Calculated properties

| Formula | Symmetry | Case | Theory | Remark | ω_max(Γ) [cm-1] |
|---|---|---|---|---|---|
| PdAlSn | F-43m | - | PET-OMAD-S (machine-learned potential) | without LO-TO splitting | 214 |
| BrF2Rb | P63/mmc | +2% biaxial (0001) strain at constant perpendicular cell length | HISS | without LO-TO splitting | 515 |